Relaxed structures from a DFT study of these cases:
- S on C's site with added H near the interface of SiO2 on 4H-SiC(11-20)
- S on C's site near the interface of SiO2 on 4H-SiC(11-20)

They can include metastable forms and reference structures, such as a clean host or a free molecule. Learned potentials proposed many of the starting structures, and made any amorphous part.

A periodic cell (C79H5O57SSi106, net moment 1 μB), relaxed in r2SCAN:
248
Lattice="10.6618 0 0 0 10.0772 0 0.455 0.5969 26.1351" pbc="T T T"
C 8.106 2.123 0.505
Si 2.817 0.167 0.599
C 2.833 2.087 0.567
C 4.565 7.088 0.639
Si 6.356 7.635 0.648
C 6.427 9.532 0.623
Si 8.128 0.225 0.706
Si 6.336 2.739 0.748
Si 4.58 5.198 0.69
C 10.066 7.232 0.727
C 1.1 9.524 0.736
Si 1.029 2.644 0.752
C 0.945 4.541 0.754
C 6.347 4.61 0.792
Si 9.933 5.364 0.757
Si 1.191 7.679 0.863
Si 9.033 2.742 2.113
Si 0.141 0.185 2.201
Si 5.463 0.161 2.155
C 5.474 2.05 2.239
C 0.132 2.068 2.246
Si 3.71 2.68 2.163
C 3.699 4.563 2.215
C 9.041 4.632 2.242
C 7.287 7.12 2.202
Si 3.735 7.724 2.225
Si 9.063 7.783 2.214
C 3.69 9.628 2.172
C 9.031 9.67 2.212
Si 1.927 5.174 2.261
Si 7.263 5.237 2.282
C 2.001 7.043 2.344
Si 2.818 0.18 3.721
Si 8.146 0.208 3.738
C 2.811 2.072 3.719
C 8.15 2.101 3.699
C 4.631 7.111 3.748
Si 6.398 7.745 3.742
C 1.046 9.622 3.737
C 6.376 9.628 3.709
Si 1.03 2.694 3.773
Si 6.369 2.695 3.76
C 1.035 4.574 3.793
C 6.367 4.585 3.789
Si 4.596 5.212 3.755
Si 9.928 5.225 3.778
C 9.934 7.126 3.758
Si 1.054 7.732 3.792
Si 0.155 0.182 5.279
Si 5.487 0.18 5.262
C 0.15 2.073 5.304
C 5.485 2.073 5.295
Si 3.706 2.697 5.268
Si 9.039 2.706 5.267
C 3.709 4.587 5.293
C 9.04 4.593 5.305
Si 1.935 5.217 5.311
Si 7.265 5.221 5.31
C 1.944 7.112 5.312
C 7.275 7.117 5.284
Si 3.72 7.738 5.276
Si 9.045 7.747 5.286
C 3.711 9.626 5.261
C 9.037 9.638 5.274
Si 2.825 0.183 6.802
Si 8.155 0.186 6.812
C 2.822 2.078 6.812
C 8.152 2.079 6.813
Si 1.044 2.701 6.839
Si 6.376 2.7 6.831
C 1.048 4.589 6.847
C 6.379 4.589 6.844
Si 4.604 5.219 6.828
Si 9.935 5.223 6.834
C 4.609 7.113 6.807
C 9.936 7.119 6.817
Si 1.05 7.743 6.828
Si 6.382 7.742 6.814
C 1.047 9.631 6.815
C 6.38 9.629 6.804
Si 3.713 7.742 8.326
Si 9.043 7.743 8.343
C 3.72 9.629 8.334
C 9.047 9.633 8.349
Si 5.495 10.26 8.346
Si 0.162 0.193 8.355
C 0.157 2.084 8.383
C 5.493 2.078 8.374
Si 3.715 2.702 8.352
Si 9.044 2.703 8.359
C 3.72 4.591 8.372
C 9.049 4.587 8.366
Si 1.942 5.225 8.379
Si 7.275 5.221 8.372
C 1.94 7.12 8.352
C 7.269 7.116 8.353
C 2.827 2.078 9.881
C 8.162 2.082 9.904
Si 1.051 2.705 9.932
Si 6.385 2.697 9.92
C 1.065 4.59 9.925
C 6.395 4.591 9.92
Si 4.618 5.208 9.911
Si 9.946 5.214 9.896
C 4.615 7.107 9.864
C 9.933 7.103 9.862
Si 6.391 7.748 9.885
Si 1.026 7.764 9.874
C 6.387 9.631 9.883
C 1.061 9.653 9.883
Si 2.829 10.274 9.865
Si 8.164 10.268 9.889
Si 3.652 7.808 11.269
Si 3.709 2.656 11.429
Si 9.06 2.703 11.445
C 3.734 4.549 11.448
C 9.075 4.588 11.441
C 1.968 7.089 11.373
C 7.298 7.121 11.415
Si 9.091 7.765 11.394
C 3.715 9.642 11.396
C 9.061 9.65 11.414
Si 5.506 10.255 11.429
Si 10.843 10.271 11.446
C 5.5 2.071 11.469
C 10.831 2.106 11.502
Si 1.966 5.202 11.47
Si 7.296 5.221 11.45
Si 0.815 7.929 12.526
C 2.799 2.021 12.915
C 8.164 2.058 12.985
Si 6.407 2.682 13.029
C 6.437 4.574 13.013
Si 4.623 4.961 13.032
Si 9.998 5.216 12.965
C 9.921 7.084 12.953
Si 6.592 7.834 12.971
C 1.075 9.667 13.012
C 6.424 9.665 12.951
Si 2.877 10.205 13.038
Si 8.188 10.249 12.961
Si 1.092 2.727 13.077
C 1.147 4.657 13.066
S 4.545 7.121 13.116
H 1.938 7.699 14.091
C 9.088 9.548 14.444
C 3.844 9.66 14.432
C 5.447 2.057 14.546
Si 3.628 2.5 14.475
Si 9.043 2.712 14.454
C 9.083 4.596 14.48
Si 7.334 5.297 14.512
C 7.348 7.167 14.517
Si 9.108 7.696 14.507
Si 5.511 10.243 14.541
C 10.792 2.013 14.616
C 3.777 4.423 14.612
Si 10.806 10.185 14.557
Si 2.088 5.314 14.678
C 2.197 7.155 15.011
H 8.579 9.922 15.341
Si 3.637 8.28 15.523
H 2.924 2.067 15.691
O 1.005 4.921 15.834
O 9.824 6.897 15.797
O 6.368 9.539 15.781
O 5.579 2.681 15.877
O 6.458 5.033 15.866
Si 10.08 5.265 15.919
O 0.609 9.432 15.935
O 8.502 2.313 15.968
O 0.386 2.375 16.038
Si 5.04 4.249 16.007
O 4.938 7.404 16.012
Si 6.478 7.911 16.017
Si 1.435 8.12 16.438
O 2.877 8.755 16.901
Si 9.726 2.765 16.967
O 9.628 4.393 17.223
O 4.343 4.572 17.416
O 7.218 7.566 17.422
O 0.939 7.286 17.736
O 9.722 2.037 18.379
Si 4.423 4.298 19.001
Si 7.115 8.127 18.951
O 5.615 8.744 19.028
O 8.398 9.113 19.128
Si 1.38 7.713 19.241
O 3.943 2.805 19.312
O 5.968 4.447 19.442
O 2.966 7.976 19.399
O 0.454 9.009 19.534
O 3.708 10.391 19.574
O 3.492 5.332 19.802
Si 4.213 8.902 19.823
Si 9.281 2.195 19.927
O 7.724 2.573 20.012
Si 9.656 9.342 20.139
Si 3.264 1.684 20.229
O 7.267 7.092 20.178
O 1.665 1.914 20.264
O 1.132 6.473 20.256
O 9.566 0.786 20.634
Si 6.807 3.738 20.63
O 10.174 3.263 20.742
Si 2.368 5.655 20.925
Si 0.97 2.904 21.339
O 7.721 4.848 21.341
O 4.505 8.594 21.388
O 1.796 4.276 21.512
O 9.573 8.446 21.457
Si 7.189 6.339 21.607
O 5.791 3.193 21.734
O 3.693 1.721 21.787
O 5.659 6.347 22.139
O 3.046 6.496 22.132
Si 4.405 7.335 22.395
Si 4.965 2.175 22.65
O 0.966 2.208 22.815
O 8.093 6.938 22.809
Si 8.916 8.322 22.905
O 5.861 0.896 22.999
O 7.901 9.52 23.231
Si 7.145 0.667 23.946
O 8.052 2.016 23.913
O 4.457 7.899 23.905
O 4.52 2.899 24.012
O 10.036 3.752 24.037
O 10.118 8.265 23.988
Si 0.845 3.092 24.163
O 2.207 3.989 24.332
O 7.594 4.558 24.422
Si 8.635 3.292 24.727
Si 3.635 3.667 25.102
Si 3.98 8.36 25.363
Si 10.312 8.991 25.408
O 6.454 10.518 25.416
O 4.317 5.098 25.508
Si 7.781 5.801 25.479
O 7.466 7.428 25.456
O 0.985 9.957 25.507
O 3.878 9.998 25.458
O 9.164 10.13 25.523
O 0.748 2.441 25.646
H 6.014 2.908 25.721
O 9.392 5.661 25.653
O 2.491 7.748 25.68
H 1.926 5.532 26.017

A periodic cell (C79H5O57SSi106, net moment 1 μB), relaxed in r2SCAN:
248
Lattice="10.6618 0 0 0 10.0772 0 0.455 0.5969 26.1351" pbc="T T T"
C 8.106 2.123 0.511
Si 2.815 0.165 0.609
C 2.831 2.086 0.575
C 4.563 7.087 0.641
C 6.426 9.531 0.624
Si 8.127 0.223 0.712
Si 4.579 5.195 0.697
C 10.062 7.231 0.736
Si 6.354 7.634 0.655
C 1.097 9.523 0.745
Si 1.028 2.645 0.765
Si 6.336 2.737 0.757
C 0.945 4.541 0.764
C 6.347 4.609 0.8
Si 9.932 5.362 0.769
Si 1.188 7.679 0.876
Si 9.032 2.742 2.125
Si 0.14 0.184 2.214
Si 5.461 0.161 2.161
C 5.473 2.05 2.246
Si 3.709 2.68 2.173
C 3.698 4.564 2.222
C 7.284 7.12 2.209
Si 3.733 7.724 2.236
Si 9.061 7.783 2.225
C 3.688 9.628 2.179
C 9.029 9.671 2.219
C 0.131 2.068 2.257
C 9.04 4.633 2.252
Si 1.925 5.175 2.273
Si 7.261 5.237 2.293
C 1.998 7.044 2.357
Si 2.817 0.18 3.733
Si 8.145 0.209 3.748
C 2.81 2.073 3.727
C 8.148 2.102 3.707
C 1.045 9.623 3.75
C 6.374 9.63 3.716
Si 1.028 2.694 3.784
Si 6.367 2.697 3.77
C 1.033 4.576 3.804
C 6.365 4.586 3.798
Si 4.594 5.215 3.766
Si 9.927 5.227 3.79
C 4.628 7.113 3.758
C 9.932 7.128 3.77
Si 1.054 7.734 3.809
Si 6.395 7.747 3.753
Si 0.155 0.182 5.296
Si 5.483 0.183 5.274
C 0.148 2.073 5.314
C 5.483 2.077 5.303
Si 3.705 2.701 5.279
Si 9.037 2.709 5.278
C 3.708 4.591 5.303
C 9.038 4.596 5.315
Si 1.933 5.22 5.324
Si 7.262 5.226 5.32
C 1.942 7.115 5.331
C 7.271 7.121 5.295
Si 3.719 7.74 5.295
Si 9.042 7.75 5.301
C 3.709 9.629 5.271
C 9.036 9.641 5.283
Si 2.829 0.189 6.816
Si 8.153 0.188 6.822
C 2.819 2.083 6.819
C 8.15 2.084 6.824
Si 1.042 2.703 6.847
Si 6.374 2.707 6.84
Si 4.6 5.231 6.841
Si 9.934 5.228 6.843
C 4.602 7.123 6.829
C 9.935 7.123 6.832
Si 6.375 7.747 6.829
C 1.048 9.633 6.837
C 6.38 9.634 6.813
C 1.045 4.588 6.855
C 6.376 4.596 6.853
Si 1.05 7.742 6.852
C 3.726 9.646 8.342
Si 0.156 0.194 8.379
Si 5.492 0.193 8.35
C 0.156 2.087 8.393
C 5.491 2.087 8.382
Si 3.708 2.703 8.363
Si 9.044 2.71 8.367
C 3.717 4.593 8.382
C 9.047 4.597 8.378
Si 1.94 5.223 8.386
Si 7.272 5.232 8.38
C 1.935 7.108 8.374
C 7.274 7.125 8.367
Si 3.698 7.763 8.377
Si 9.05 7.75 8.362
C 9.044 9.637 8.357
C 2.818 2.072 9.886
C 8.16 2.085 9.913
Si 1.052 2.704 9.937
Si 6.384 2.71 9.918
C 1.057 4.592 9.933
C 6.392 4.598 9.925
Si 4.615 5.221 9.916
Si 9.948 5.235 9.902
C 4.637 7.102 9.874
C 9.955 7.126 9.887
Si 1.087 7.768 9.912
Si 6.391 7.756 9.896
C 6.387 9.643 9.896
C 1.039 9.653 9.918
Si 2.826 10.233 9.889
Si 8.172 10.268 9.895
Si 3.548 7.882 11.143
Si 3.695 2.675 11.42
Si 9.055 2.712 11.444
C 9.062 4.599 11.442
Si 7.288 5.238 11.447
C 7.312 7.135 11.43
Si 9.093 7.759 11.411
C 9.077 9.642 11.426
Si 5.499 10.285 11.43
C 5.492 2.098 11.469
C 10.82 2.094 11.512
C 3.719 4.567 11.454
Si 1.946 5.215 11.473
C 1.908 7.1 11.487
C 3.728 9.692 11.452
Si 10.847 10.275 11.465
C 2.777 2.051 12.919
C 6.433 9.69 12.941
Si 8.194 10.266 12.949
C 8.152 2.078 12.985
Si 6.401 2.725 13.006
C 1.094 4.612 13.042
C 6.421 4.608 13.014
Si 4.607 5.018 13.024
Si 9.967 5.235 12.958
C 9.954 7.118 12.955
Si 1.05 7.751 13.024
Si 6.575 7.85 12.963
C 1.072 9.623 13.025
Si 2.85 10.25 13.029
Si 1.059 2.722 13.069
S 4.553 7.159 13.079
H 2.868 7.538 14.421
C 9.068 9.57 14.441
C 5.442 2.117 14.526
Si 3.615 2.553 14.458
Si 9.021 2.733 14.455
C 9.05 4.622 14.488
Si 7.303 5.329 14.513
C 7.335 7.199 14.523
Si 9.094 7.72 14.479
C 3.867 9.778 14.459
Si 10.783 10.203 14.538
Si 5.574 10.315 14.489
C 10.767 2.026 14.619
C 3.737 4.477 14.603
Si 1.995 5.275 14.591
C 1.864 7.157 14.649
H 8.575 9.954 15.341
H 2.933 2.113 15.686
O 0.978 4.939 15.819
O 9.836 6.932 15.782
Si 3.859 8.723 15.779
O 6.363 9.595 15.781
O 5.582 2.745 15.851
O 6.393 5.124 15.862
Si 10.052 5.282 15.918
O 0.583 9.436 15.915
O 8.48 2.336 15.972
O 0.366 2.389 16.043
Si 4.998 4.297 15.999
Si 6.522 7.954 16.02
O 4.929 7.564 16.131
Si 1.331 8.034 16.264
O 2.736 8.68 16.871
Si 9.705 2.785 16.971
O 9.609 4.416 17.226
O 4.322 4.582 17.425
O 7.253 7.612 17.422
O 0.957 7.192 17.612
O 9.691 2.062 18.383
Si 4.446 4.264 19.002
Si 7.102 8.142 18.964
O 5.591 8.744 19.005
Si 1.383 7.637 19.125
O 8.37 9.135 19.168
O 3.946 2.771 19.289
O 2.967 7.937 19.319
O 6.004 4.372 19.407
O 0.423 8.908 19.428
O 3.657 10.359 19.54
O 3.556 5.303 19.839
Si 4.182 8.876 19.806
Si 9.297 2.173 19.948
O 7.736 2.514 20.098
Si 9.682 9.308 20.122
Si 3.261 1.661 20.219
O 1.156 6.401 20.152
O 7.233 7.085 20.168
O 1.668 1.908 20.268
O 9.659 0.758 20.605
Si 6.812 3.709 20.646
O 10.18 3.252 20.758
Si 2.379 5.634 20.903
O 7.705 4.849 21.337
Si 0.978 2.894 21.352
O 4.47 8.581 21.368
O 1.807 4.265 21.509
O 9.618 8.428 21.453
Si 7.168 6.339 21.608
O 5.761 3.208 21.739
O 3.712 1.678 21.768
O 5.638 6.351 22.139
O 3.011 6.509 22.111
Si 4.377 7.332 22.395
Si 4.963 2.162 22.653
O 0.98 2.204 22.827
O 8.082 6.955 22.788
Si 8.931 8.325 22.895
O 5.879 0.897 22.992
O 7.928 9.537 23.203
Si 7.162 0.667 23.946
O 8.058 2.023 23.917
O 4.429 7.904 23.898
O 4.497 2.875 24.011
O 10.04 3.751 24.037
O 10.117 8.259 23.994
Si 0.848 3.094 24.174
O 2.208 3.994 24.339
O 7.598 4.562 24.426
Si 8.639 3.296 24.737
Si 3.633 3.66 25.111
Si 3.973 8.36 25.37
Si 10.309 8.987 25.416
O 6.461 10.505 25.409
O 4.324 5.089 25.509
Si 7.782 5.8 25.492
O 7.466 7.427 25.459
O 0.979 9.958 25.516
O 3.876 9.998 25.464
O 9.159 10.126 25.524
O 0.748 2.443 25.656
H 6.015 2.906 25.726
O 9.393 5.657 25.663
O 2.485 7.748 25.69
H 1.925 5.531 26.027

A periodic cell (C79H5O57SSi106, charge +1), relaxed in r2SCAN:
248
Lattice="10.6618 0 0 0 10.0772 0 0.455 0.5969 26.1351" pbc="T T T"
C 8.109 2.129 0.509
Si 2.815 0.173 0.602
C 2.833 2.094 0.572
C 4.563 7.095 0.64
C 6.427 9.538 0.622
Si 8.129 0.231 0.706
Si 4.581 5.204 0.693
C 10.062 7.238 0.733
Si 6.355 7.642 0.65
C 1.097 9.53 0.741
Si 1.03 2.652 0.758
Si 6.338 2.744 0.751
C 0.946 4.548 0.762
C 6.348 4.616 0.797
Si 9.933 5.37 0.763
Si 1.186 7.686 0.873
Si 9.034 2.749 2.117
Si 0.14 0.192 2.207
Si 5.462 0.169 2.155
C 5.474 2.057 2.245
Si 3.711 2.688 2.165
C 3.699 4.571 2.221
C 7.285 7.127 2.209
Si 3.733 7.732 2.229
Si 9.061 7.79 2.219
C 3.689 9.635 2.178
C 9.03 9.678 2.218
C 0.133 2.076 2.254
C 9.041 4.639 2.25
Si 1.927 5.182 2.267
Si 7.263 5.244 2.287
C 1.999 7.052 2.357
Si 2.818 0.188 3.725
Si 8.146 0.217 3.742
C 2.811 2.08 3.725
C 8.15 2.109 3.707
Si 6.397 7.753 3.746
C 1.046 9.63 3.749
C 6.375 9.637 3.716
Si 1.03 2.702 3.777
Si 6.369 2.704 3.763
C 1.034 4.583 3.802
C 6.367 4.593 3.797
Si 4.596 5.22 3.758
Si 9.928 5.234 3.784
C 4.629 7.12 3.756
C 9.933 7.135 3.769
Si 1.053 7.741 3.804
Si 0.155 0.191 5.288
Si 5.486 0.19 5.265
C 0.15 2.081 5.314
C 5.485 2.083 5.302
Si 3.706 2.706 5.27
Si 9.038 2.716 5.271
C 3.708 4.596 5.301
C 9.039 4.602 5.315
Si 1.934 5.225 5.317
Si 7.264 5.23 5.313
C 1.943 7.121 5.333
C 7.274 7.126 5.296
Si 3.719 7.747 5.282
Si 9.045 7.757 5.295
C 3.711 9.635 5.271
C 9.036 9.647 5.285
Si 2.824 0.193 6.807
Si 8.154 0.197 6.819
C 2.821 2.087 6.819
C 8.152 2.091 6.824
Si 1.043 2.71 6.843
Si 6.375 2.711 6.832
Si 4.603 5.228 6.831
Si 9.934 5.233 6.839
C 4.609 7.123 6.821
C 9.936 7.129 6.837
Si 1.05 7.752 6.847
Si 6.383 7.753 6.821
C 1.047 9.64 6.834
C 6.379 9.64 6.816
C 1.047 4.599 6.858
C 6.377 4.6 6.852
Si 5.493 0.196 8.35
Si 3.717 7.753 8.335
C 3.717 9.64 8.349
Si 0.159 0.197 8.368
C 0.156 2.09 8.394
C 5.489 2.09 8.38
Si 3.711 2.713 8.352
Si 9.043 2.714 8.364
C 3.717 4.601 8.379
C 9.046 4.602 8.379
Si 1.94 5.23 8.384
Si 7.272 5.233 8.374
C 1.944 7.127 8.389
C 7.271 7.128 8.369
Si 9.047 7.756 8.36
C 9.045 9.643 8.364
C 2.82 2.089 9.885
C 8.156 2.092 9.915
Si 1.045 2.715 9.934
Si 6.38 2.713 9.915
C 1.058 4.603 9.932
C 6.387 4.607 9.926
Si 4.61 5.224 9.91
Si 9.944 5.231 9.902
C 4.611 7.124 9.884
C 9.944 7.125 9.896
Si 1.043 7.757 9.908
Si 6.39 7.762 9.892
C 1.054 9.646 9.913
C 6.387 9.645 9.899
Si 2.823 10.284 9.873
Si 8.168 10.276 9.898
Si 3.63 7.821 11.283
Si 3.695 2.68 11.424
Si 9.055 2.717 11.444
C 9.064 4.604 11.445
Si 7.291 5.236 11.445
C 7.31 7.137 11.429
Si 9.093 7.763 11.425
C 9.074 9.647 11.431
C 3.71 9.659 11.414
Si 5.497 10.28 11.423
C 5.488 2.092 11.47
C 10.821 2.101 11.505
C 3.72 4.573 11.451
Si 1.946 5.224 11.47
C 1.928 7.127 11.47
Si 10.845 10.28 11.462
C 2.778 2.049 12.913
C 8.157 2.079 12.987
Si 6.407 2.719 13.003
C 1.105 4.633 13.041
C 6.424 4.601 13.011
Si 4.607 4.989 13.026
Si 9.973 5.242 12.964
C 9.952 7.126 12.972
Si 1.049 7.765 13.038
Si 6.593 7.852 12.964
C 1.044 9.632 13.007
C 6.445 9.688 12.958
Si 2.82 10.239 13.008
Si 8.21 10.273 12.969
Si 1.063 2.735 13.064
S 4.57 7.149 13.113
H 2.894 7.574 14.388
C 3.831 9.744 14.391
Si 5.494 10.334 14.43
C 5.447 2.126 14.528
Si 3.608 2.55 14.461
Si 9.032 2.736 14.456
C 9.063 4.618 14.487
Si 7.325 5.308 14.499
C 7.336 7.189 14.512
Si 9.1 7.717 14.52
C 9.07 9.573 14.485
Si 10.801 10.218 14.548
C 10.778 2.039 14.61
C 3.74 4.475 14.603
Si 2.005 5.31 14.602
C 1.906 7.191 14.635
H 8.572 9.959 15.385
H 2.941 2.103 15.693
O 5.61 2.763 15.835
O 0.983 4.968 15.819
O 9.776 6.918 15.82
Si 4.149 8.823 15.821
O 6.414 5.138 15.861
Si 10.055 5.292 15.932
O 5.918 9.422 15.882
O 0.705 9.489 15.897
O 8.493 2.329 15.968
O 0.377 2.408 16.029
Si 5.006 4.31 16.002
O 4.846 7.325 16.029
Si 6.434 7.706 16.04
Si 1.558 8.149 16.251
O 2.95 8.81 16.86
Si 9.718 2.783 16.973
O 9.615 4.411 17.228
O 4.337 4.582 17.423
O 7.203 7.517 17.433
O 1.105 7.279 17.546
O 9.708 2.045 18.373
Si 4.454 4.281 19.008
Si 7.083 8.103 18.971
O 5.584 8.727 18.971
Si 1.402 7.661 19.104
O 8.362 9.084 19.125
O 3.927 2.803 19.3
O 2.966 7.988 19.345
O 6.014 4.379 19.401
O 0.397 8.893 19.4
O 3.724 10.392 19.557
O 3.579 5.344 19.826
Si 4.203 8.895 19.819
Si 9.298 2.158 19.937
O 7.74 2.52 20.067
O 1.162 6.397 20.09
Si 9.659 9.281 20.102
Si 3.269 1.677 20.232
O 7.201 7.077 20.195
O 1.669 1.887 20.268
O 9.624 0.731 20.583
Si 6.822 3.708 20.639
O 10.181 3.232 20.75
Si 2.379 5.647 20.875
Si 0.984 2.893 21.34
O 7.71 4.844 21.345
O 9.593 8.407 21.436
O 4.518 8.573 21.367
O 1.813 4.269 21.467
Si 7.154 6.323 21.633
O 5.772 3.197 21.725
O 3.702 1.703 21.785
O 2.993 6.532 22.087
O 5.624 6.321 22.165
Si 4.374 7.325 22.393
Si 4.967 2.171 22.655
O 0.985 2.217 22.821
O 8.07 6.952 22.806
Si 8.923 8.322 22.89
O 5.873 0.899 22.996
O 7.926 9.54 23.2
Si 7.16 0.669 23.942
O 8.057 2.025 23.916
O 4.418 7.903 23.895
O 4.515 2.896 24.012
O 10.04 3.758 24.035
O 10.117 8.266 23.984
Si 0.85 3.103 24.168
O 2.21 4.003 24.334
O 7.596 4.566 24.425
Si 8.639 3.301 24.729
Si 3.636 3.672 25.105
Si 3.971 8.365 25.365
Si 10.31 8.993 25.406
O 6.461 10.509 25.409
O 4.322 5.101 25.51
Si 7.782 5.807 25.485
O 7.467 7.434 25.461
O 0.981 9.963 25.514
O 3.876 10.003 25.462
O 9.161 10.131 25.523
O 0.751 2.451 25.651
H 6.015 2.908 25.725
O 9.393 5.663 25.66
O 2.485 7.752 25.693
H 1.927 5.539 26.025

A periodic cell (C79H5O57SSi106, net moment 1 μB), relaxed in r2SCAN:
248
Lattice="10.6618 0 0 0 10.0772 0 0.455 0.5969 26.1351" pbc="T T T"
C 8.109 2.12 0.507
Si 2.817 0.165 0.602
C 2.833 2.085 0.571
C 4.565 7.086 0.635
Si 6.357 7.632 0.648
C 6.429 9.528 0.62
Si 8.13 0.222 0.705
Si 4.582 5.194 0.689
C 10.065 7.229 0.727
C 1.099 9.521 0.738
Si 1.03 2.643 0.757
Si 6.339 2.736 0.75
C 0.946 4.539 0.758
C 6.349 4.608 0.793
Si 9.934 5.361 0.76
Si 1.19 7.677 0.867
Si 9.034 2.739 2.116
Si 0.142 0.182 2.205
Si 5.464 0.159 2.154
C 5.475 2.048 2.241
Si 3.711 2.678 2.165
C 3.7 4.562 2.215
C 9.042 4.63 2.245
C 7.288 7.117 2.204
Si 3.736 7.722 2.226
Si 9.064 7.781 2.216
C 3.691 9.626 2.174
C 9.032 9.668 2.214
C 0.133 2.066 2.25
Si 1.928 5.172 2.265
Si 7.264 5.234 2.284
C 2 7.042 2.35
Si 2.819 0.178 3.724
Si 8.147 0.206 3.741
C 2.811 2.07 3.72
C 8.151 2.099 3.702
C 4.632 7.109 3.75
Si 6.399 7.743 3.745
C 1.047 9.62 3.743
C 6.377 9.627 3.71
Si 1.03 2.692 3.777
Si 6.369 2.694 3.762
C 1.036 4.573 3.797
C 6.368 4.583 3.791
Si 4.597 5.21 3.756
Si 9.929 5.223 3.782
C 9.935 7.125 3.763
Si 1.056 7.73 3.801
Si 0.156 0.18 5.287
Si 5.487 0.179 5.264
C 0.15 2.071 5.309
C 5.485 2.072 5.297
Si 3.706 2.696 5.269
Si 9.039 2.705 5.271
C 3.709 4.585 5.293
C 9.04 4.592 5.309
Si 1.935 5.214 5.316
Si 7.265 5.219 5.313
C 1.945 7.11 5.326
C 7.277 7.115 5.289
Si 3.722 7.736 5.28
Si 9.047 7.745 5.294
C 3.712 9.624 5.264
C 9.038 9.636 5.279
Si 2.825 0.182 6.803
Si 8.155 0.186 6.818
C 2.821 2.075 6.811
C 8.151 2.079 6.818
Si 1.042 2.7 6.843
Si 6.375 2.7 6.834
C 6.378 4.589 6.846
Si 4.603 5.216 6.829
Si 9.935 5.221 6.84
C 4.613 7.111 6.811
C 9.939 7.118 6.83
Si 1.054 7.74 6.847
Si 6.386 7.74 6.82
C 1.048 9.629 6.828
C 6.38 9.628 6.808
C 1.048 4.588 6.85
Si 3.721 7.737 8.332
C 3.719 9.626 8.336
Si 5.494 10.262 8.349
C 0.155 2.08 8.388
C 5.489 2.079 8.376
Si 3.709 2.703 8.351
Si 9.042 2.704 8.365
C 3.716 4.59 8.366
C 9.047 4.592 8.372
Si 1.937 5.216 8.39
Si 7.274 5.221 8.377
C 1.948 7.116 8.381
C 7.275 7.117 8.36
Si 9.051 7.743 8.361
C 9.046 9.631 8.354
Si 0.159 10.265 8.368
C 2.814 2.073 9.874
C 8.155 2.08 9.909
Si 1.042 2.712 9.936
Si 6.379 2.703 9.921
C 1.058 4.597 9.931
C 6.387 4.595 9.917
Si 4.611 5.201 9.908
Si 9.944 5.218 9.907
C 4.62 7.107 9.87
C 9.95 7.114 9.888
Si 1.047 7.743 9.909
Si 6.4 7.747 9.893
C 1.051 9.633 9.906
C 6.389 9.631 9.888
Si 2.817 10.274 9.857
Si 8.169 10.264 9.894
Si 3.634 7.806 11.267
Si 3.703 2.669 11.411
Si 9.047 2.713 11.447
C 3.727 4.532 11.414
C 9.045 4.596 11.437
C 7.327 7.122 11.42
Si 9.112 7.747 11.43
C 3.716 9.647 11.382
C 9.07 9.635 11.422
Si 5.503 10.272 11.42
C 5.489 2.076 11.467
C 10.813 2.084 11.496
Si 1.966 5.216 11.503
Si 7.264 5.216 11.465
C 1.935 7.124 11.459
Si 10.839 10.268 11.463
C 2.782 2.041 12.906
C 6.432 9.688 12.939
Si 2.815 10.249 12.946
C 8.144 2.082 12.986
Si 6.377 2.714 13.027
C 1.058 4.591 13.014
C 6.362 4.598 13.016
Si 9.966 5.225 12.956
C 9.992 7.116 12.974
Si 6.628 7.856 12.959
C 1.054 9.631 13.013
Si 8.191 10.276 12.955
Si 1.051 2.726 13.059
Si 4.467 5.013 13.071
H 2.953 5.84 13.148
S 4.618 7.179 13.081
Si 1.116 7.759 13.074
C 3.884 9.633 14.303
C 9.056 9.562 14.44
Si 3.609 2.513 14.477
Si 9.026 2.746 14.453
C 9.052 4.623 14.477
Si 7.295 5.298 14.499
Si 2.08 5.351 14.501
C 7.333 7.17 14.513
Si 9.09 7.705 14.5
Si 10.767 10.218 14.542
Si 5.57 10.258 14.529
C 10.77 2.034 14.602
C 5.434 2.05 14.565
C 3.752 4.376 14.685
C 1.981 7.25 14.695
Si 3.544 8.144 15.281
H 8.554 9.938 15.339
H 2.935 1.893 15.64
O 1.012 5 15.733
O 9.797 6.934 15.808
O 6.301 9.499 15.795
O 5.6 2.658 15.889
O 6.434 5.033 15.865
Si 10.095 5.298 15.889
O 4.857 7.336 15.871
O 0.561 9.503 15.941
O 8.506 2.344 15.974
O 0.393 2.41 16.014
Si 5.031 4.221 16.03
Si 6.397 7.857 15.991
Si 1.367 8.124 16.277
O 2.858 8.715 16.652
Si 9.742 2.803 16.956
O 9.671 4.429 17.207
O 4.361 4.554 17.447
O 7.096 7.509 17.414
O 0.976 7.29 17.617
O 9.723 2.076 18.368
Si 7.093 8.109 18.933
Si 4.45 4.273 19.025
O 5.638 8.822 19.037
Si 1.423 7.693 19.124
O 8.433 9.025 19.065
O 3.017 7.954 19.245
O 3.98 2.775 19.326
O 5.996 4.425 19.453
O 0.481 8.967 19.471
O 3.634 10.37 19.566
O 3.527 5.297 19.844
Si 4.205 8.901 19.785
Si 9.279 2.168 19.918
O 7.723 2.541 20.045
Si 9.683 9.287 20.082
Si 3.257 1.675 20.236
O 1.173 6.462 20.152
O 7.215 7.085 20.172
O 1.667 1.944 20.264
O 9.576 0.735 20.563
Si 6.819 3.721 20.652
O 10.149 3.227 20.769
Si 2.361 5.652 20.907
Si 0.957 2.909 21.349
O 7.717 4.85 21.357
O 9.597 8.421 21.425
O 4.46 8.571 21.351
O 1.745 4.303 21.517
Si 7.164 6.339 21.608
O 3.697 1.698 21.79
O 5.79 3.189 21.753
O 5.637 6.345 22.149
O 3.009 6.505 22.123
Si 4.376 7.332 22.384
Si 4.966 2.159 22.656
O 0.976 2.206 22.821
O 8.078 6.959 22.792
Si 8.931 8.326 22.874
O 5.867 0.882 22.998
O 7.933 9.539 23.2
Si 7.158 0.661 23.939
O 8.052 2.02 23.915
O 4.432 7.911 23.889
O 4.513 2.876 24.019
O 10.04 3.751 24.038
O 10.121 8.266 23.975
Si 0.849 3.092 24.167
O 2.211 3.989 24.336
O 7.597 4.559 24.423
Si 8.638 3.293 24.728
Si 3.636 3.659 25.105
Si 3.977 8.36 25.359
Si 10.313 8.985 25.4
O 6.463 10.501 25.407
O 4.323 5.09 25.506
Si 7.783 5.8 25.482
O 7.468 7.427 25.457
O 0.984 9.955 25.509
O 3.878 9.998 25.46
O 9.164 10.125 25.521
O 0.75 2.441 25.65
H 6.018 2.901 25.722
O 9.394 5.658 25.656
O 2.49 7.746 25.685
H 1.927 5.529 26.02
